Task: estimate the PET-MAD-S 1.6 (machine-learned potential) result for In6PAs5 (C222).
Answer: bulk modulus 57 GPa

Task: estimate the PET-OMat-S (machine-learned potential) result for Be3HgS4 (P-43m).
Answer: lowest q = 0 optical phonon frequency ν_opt (minus sign if imaginary) 82.18 cm^-1

Q: What does PET-OMAD-S (machine-learned potential) give for V3PtB4 (Pmmm) ((001) biaxial strain, ε = -3%)?
A: The elastic strain energy is 19.92 meV/atom and the mean in-plane stress σ_∥ (positive = tensile) is -11.79 GPa.

Q: What does CHGNet 0.3.0 (machine-learned potential) give for AgGe2Te3 (C2/c) ((010) biaxial strain, ε = +1%)?
A: The elastic strain energy is 0.400 meV/atom and the mean in-plane stress σ_∥ (positive = tensile) is 0.238 GPa.

Q: What does HSE06 hybrid DFT give for Ni6Ga2Al (C2/m)?
A: The calculated electronic band gap is 0.0 eV.

Task: estimate the evGW@r2SCAN result for AgNCO (P21/m).
Answer: calculated electronic band gap 5.9 eV

Task: estimate the MACE-MPA-0 (machine-learned potential) result for CaLaIn4 (F-43m).
Answer: bulk modulus 38 GPa

Q: What does r2SCAN meta-GGA give for Ba3MoN3 (Cmcm)?
A: The formation enthalpy is -0.9 eV atom⁻¹.

Task: estimate the r2SCAN meta-GGA result for BaSrSb2O6 (Cm).
Answer: energy at which optical absorption first reaches 10 per micrometre 2.091 eV, reflectance at 589 nm 31.65 %, refractive index n (λ = 193 nm) 2.278 and imaginary part of the refractive index at 193 nm 0.755

Q: What does r2SCAN meta-GGA give for La2Rh2PdGe3 (Amm2)?
A: The density of states within about 0.2 eV of the Fermi energy is 0.448 states/eV per atom.

Q: What does rSCAN give for ruthenium monosilicide (RuSi) (P4/nmm)?
A: The density of states within about 0.2 eV of the Fermi energy is 0.449 states/eV per atom and the mean magnitude of the group velocity on the Fermi surface is 4.101 10⁵ m/s.

Task: estimate the WC result for Rb2SrCdAs2 (P-4m2).
Answer: electron effective mass 0.10 m₀

Q: What does HSE06 hybrid DFT give for BaCuPTe4 (I-4)?
A: The calculated lowest direct band-gap energy E_dir is 1.581 eV and the hole effective mass (harmonic mean over directions) is 0.391 m₀.

Q: What does SevenNet-l3i5 (machine-learned potential) give for Ag2MnI6 (Fm-3m)?
A: The atomic volume is 33 Å^3/atom.

Q: What does DFT-LDA give for BeHgGe2N4 (C222)?
A: The density of states within about 0.2 eV of the Fermi energy is 0.159 states/eV per atom.

Task: estimate the HSE06 hybrid DFT result for lead thiosilicate (Pb2SiS4) (P21/m).
Answer: formation enthalpy -0.7 eV atom⁻¹

Task: estimate the r2SCAN meta-GGA result for YbCo2Ga2 (I4/mmm) ((001) biaxial strain, ε = -3%).
Answer: atomic volume 16 Å^3/atom

Q: What does r2SCAN meta-GGA give for AuCu3-type YSn3 (Pm-3m) (remark: doubtful)?
A: The density of states within about 0.2 eV of the Fermi energy is 0.466 states/eV per atom.

Q: What does HSE06 hybrid DFT give for PbBeSTe (I-4m2) (remark: doubtful)?
A: The electron effective mass is 0.31 m₀.

Q: What does rVV10 give for HfNbMoS6 (R3) (remark: not the ground state)?
A: The density of states within about 0.2 eV of the Fermi energy is 0.576 states/eV per atom, the spin polarisation near the Fermi level is 4.90 %, the second-order elastic constant C11 is 46.51 GPa, the second-order elastic constant C12 is 71.81 GPa, the second-order elastic constant C13 is 14.43 GPa and the second-order elastic constant C33 is 53.04 GPa.

Q: What does DFT (PBEsol) give for EuMg2Ge2 (I4/mmm)?
A: The net magnetic moment μ is 1.4 μ_B/atom.

Q: What does SevenNet-0 (machine-learned potential) give for ordered SnS0.75Te0.25 (Amm2) ((100) biaxial strain, ε = +0.8%)?
A: The elastic strain energy is 0.617 meV/atom and the mean in-plane stress σ_∥ (positive = tensile) is 0.432 GPa.

Q: What does r2SCAN meta-GGA give for YNb2Al4 (I4/mmm)?
A: The formation enthalpy is -0.5 eV atom⁻¹.

Task: estimate the r2SCAN meta-GGA result for MgLaScO4 (Aem2).
Answer: electron effective mass 1.13 m₀

Q: What does r2SCAN meta-GGA give for neptunium dihydride (NpH2) (Fm-3m) ((001) biaxial strain, ε = +0.8%) (remark: not the ground state)?
A: The net magnetic moment μ is 1.2 μ_B/atom.

Q: What does r2SCAN+rVV10 give for FeCoAl2 (P4/mmm) (P4/mmm-ordered, unlike-pair fraction 67%) (remark: doubtful)?
A: The density of states within about 0.4 eV of the Fermi energy is 0.496 states/eV per atom, the spin polarisation near the Fermi level is -50.59 %, the largest local magnetic moment (spin contribution) is 1.717 Bohr magnetons, the orbital contribution to the magnetic moment of the most magnetic element is 0.041 Bohr magnetons and the energy relative to the P4/mmm ordering with 33% unlike pairs is -15.81 meV/atom.

Task: estimate the SevenNet-0 (machine-learned potential) result for Ti3VO8 (Immm) ((100) biaxial strain, ε = -1.5%).
Answer: elastic strain energy 4.033 meV/atom and mean in-plane stress σ_∥ (positive = tensile) -4.336 GPa

Q: What does PET-MAD-S 1.6 (machine-learned potential) give for ordered In0.6Al0.4As (R-3m) (remark: without LO-TO splitting)?
A: The ω_max(Γ) is 237 cm^-1.

Q: What does SevenNet-0 (machine-learned potential) give for ZnAl2B6 (P6/mmm) (P6/mmm-ordered, unlike-pair fraction 50%)?
A: The atomic volume is 9 Å^3/atom.

Q: What does DFT-LDA give for Ge6SiC (P3m1) ((0001) biaxial strain, ε = -3.6%)?
A: The density of states within about 0.2 eV of the Fermi energy is 0.097 states/eV per atom.

Q: What does OFR2 give for Ag7Al (Fmmm)?
A: The formation enthalpy is 0.0 eV atom⁻¹.

Task: estimate the SevenNet-0 (machine-learned potential) result for Nb3AlN2 (P63/mmc) ((0001) biaxial strain, ε = -2%).
Answer: atomic volume 13 Å^3/atom